protonolysis reaction BBr3(g) + N2H4(g) → BBr2NHNH2(g) + HBr(g) | transition-state theory with Eckart tunneling on CCSD(T)//ωB97X-D3(BJ) (remark: the same calculation in ωB97M-V missed its lab check on rates; overstated, as the saddle lies below the reactants; its basis overbinds saddles with such heavy atoms, so the barrier is probably too low) | log10(k∞/cm³ molecule⁻¹ s⁻¹) at 100 °C: -12.5 | log10(k∞/cm³ molecule⁻¹ s⁻¹) at 200 °C: -12.9 | log10(k∞/cm³ molecule⁻¹ s⁻¹) at 300 °C: -13.1 | log10(k∞/cm³ molecule⁻¹ s⁻¹) at 400 °C: -13.2
Cu in Fm-3m, unsupported 0.76-nm-thick nanosheet with (110) faces, made, thickness: 6 atomic layers, top-side adsorbate: ordered F at 5.5 atoms/nm², temperature: 300 K, transport direction: [001] | r²SCAN (remark: not checked against measurements) | ballistic conductance per width G/W at -0.2 eV relative to the Fermi level: 6.88 G₀/nm | ballistic conductance per width G/W at -0.1 eV relative to the Fermi level: 7.47 G₀/nm | ballistic conductance per width G/W at +0.1 eV relative to the Fermi level: 8.53 G₀/nm | ballistic conductance per width G/W at +0.2 eV relative to the Fermi level: 7.75 G₀/nm
gaseous SbF3⁺, doublet, cation of: antimony trifluoride | ωB97X-D3(BJ) | distance between the central Sb atom and a coordinating F atom: 1.838 Å | minimum F-Sb-F angle: 105 degrees | widest F–Sb–F angle: 106 degrees
reaction TiCl4* + Si* → TiCl3* + SiCl* on Si/Ti-terminated C54-TiSi2(131) (axes a < b < c) | harmonic transition-state theory on r²SCAN+rVV10//rev-vdW-DF2 (remark: the same calculation in rev-vdW-DF2 missed its lab check on barriers; the barrier may be too low, as DFT didn't follow the whole path) | log10 of the forward rate coefficient in s⁻¹ per surface site at 200 °C, for unit coverages of the reactants: 1.8 | log10 of the forward rate coefficient in s⁻¹ per surface site at 300 °C, for unit coverages of the reactants: 3.7 | log10 of the forward rate coefficient in s⁻¹ per surface site at 400 °C, for unit coverages of the reactants: 5.1 | log10 of the reverse rate constant in s⁻¹ at 300 °C, per site at unit coverages: 2.2
methylated amorphous SiO2 (a model of SiOCH), with 2.8 Si-CH3 and 1.4 OH per nm², reaction O-H* + Ru(PhEt)(Et-chd) → O-Ru(PhEt)(Et-chd·H)* (Ru(PhEt)(Et-chd) = (1-ethyl-1,4-cyclohexadiene)(ethylbenzene)ruthenium), 1.45 nm² cell | r²SCAN+rVV10 (remark: this method missed its lab check on barriers; a lower path may exist; one patch of a glass that a learned potential made; the slab may have a lower form) | activation barrier from the adsorbed state: 1.34 eV | transition-state level, with the zero of energy at the separated reactants: 0.43 eV
Ag in Fm-3m, unsupported 4.03-nm-thick nanosheet with (111) faces, made, at 300 K, for charge transport in the [10-1] direction in a slab of 17 atomic planes | r²SCAN (remark: not checked against measurements) | ballistic conductance per width G/W at -0.2 eV relative to the Fermi level: 45.5 G₀/nm | ballistic conductance per width G/W at -0.1 eV relative to the Fermi level: 45.9 G₀/nm | ballistic conductance per width G/W at +0.1 eV relative to the Fermi level: 46.7 G₀/nm | ballistic conductance per width G/W at +0.2 eV relative to the Fermi level: 47.1 G₀/nm
film of SiO2 on (110) Si0.75Ge0.25 fully strained to Si, Ge atom (bonded to 4 Si at 2.35 to 2.37 Å; 2.8 Å into the Si0.75Ge0.25 from the interface) in a stack | HSE06 (remark: one small model of the interface) | ground-state IAO charge of Ge: -0.10 e
isolated neutral Sr–Re diatomic system, lowest electronic state found, classical scattering, repulsive part of the potential, vs. center-of-mass energy | scalar-relativistic LDA (remark: not checked against measurements) | MTCS at 100 eV: 4.91 Å² | MTCS at 300 eV: 3.23 Å² | MTCS at 1000 eV: 1.86 Å² | MTCS at 3000 eV: 1.03 Å²
atomic Cl adsorbed on Sc/Si-terminated ScSi(010) (axes c < a < b) | detailed balance with unit sticking on RPBE//rev-vdW-DF2 (remark: the same calculation in rev-vdW-DF2 missed its lab check on binding energies; the program warned about an electronic state) | log10 of the desorption rate constant in s⁻¹ at 200 °C: -33.0 | log10 of the desorption rate constant in s⁻¹ at 300 °C: -24.8 | log10 of the desorption rate constant in s⁻¹ at 400 °C: -19.0
bare Ru(0001), hexanethiol adsorbed, 1.01 nm² cell | optB88-vdW//r²SCAN+rVV10 (remark: not checked against measurements) | molecular adsorption energy, E(surface + molecule) − E(surface) − E(molecule): -1.95 eV
BCl/Ni(111) | r²SCAN+rVV10//rev-vdW-DF2 (remark: the same calculation in rev-vdW-DF2 missed its lab check) | formation energy relative to BH3(g), HCl(g) and H2(g): -2.37 eV
the Al vacancy on Al/Rh-terminated CsCl-type RhAl(211), ideal cut | RPBE + transition-state theory with r²SCAN vibrations (remark: the same calculation in r2SCAN missed its lab check on pure metals' adatoms; this ideal face wouldn't be stable in equilibrium) | log10[Dd (cm²/s)] along [01-1] at T = 300 °C: -15.5 | decimal logarithm of the thickness-weighted surface mass diffusivity δD in cm³/s at 100 °C, [01-1] direction, in the stoichiometric crystal: -44.2 | decimal logarithm of the thickness-weighted surface mass diffusivity δD in cm³/s at 300 °C, [01-1] direction, in the stoichiometric crystal: -31.9 | decimal logarithm of the thickness-weighted surface mass diffusivity δD in cm³/s at 400 °C, [01-1] direction, in the stoichiometric crystal: -28.6
regular Hf-O bonding site near the all-amorphous interface of HfO2 on In3GaZn2O8, 1.7 Å into the amorphous HfO2 from interface 2, total charge 0, reaction: Hf-O + H2 → Hf-H + H-O | HISS (remark: one path at one site in one model; not checked against measurements) | initial-state energy relative to the isolated neutral site and gas-phase H2: 0.80 eV | ETS relative to neutral site + H2(g): 2.12 eV | FS energy referenced to the separated reactants, neutral site and gas-phase H2: 1.43 eV
reaction cyclo[C(CH3)(O)CHCHCHCH]* → (MeCp)* + O* on Ir(211) | optB88-vdW//rev-vdW-DF2 (remark: not checked against measurements) | ΔE_rxn (species adsorbed separately): -0.88 eV
adsorbate-free anatase TiO2(101), ordered monolayer of the thiol C18H38S (R-SH → RS* + H*, R = octadecyl, H* on a surface anion) | rev-vdW-DF2 (remark: not checked against measurements; a small difference, which magnifies errors; at one density or more, not every molecule is bonded to the surface; at one density or more, protons moved, so the layer isn't quite the equation's product) | incremental reaction energy per added molecule (3.45 → 5.17 nm⁻², negative if exothermic): -2.0 eV
the gas-phase dissociative electron attachment e⁻ + Mo(cod)(CO) → Mo(cod)⁻ + CO, cod: 1,5-cyclooctadiene | B2GP-PLYP-D3(BJ)//ωB97X-D3(BJ) (remark: not checked against measurements; a ground state's spin is unsure) | thermodynamic energy threshold E_thr at 0 K: 1.34 eV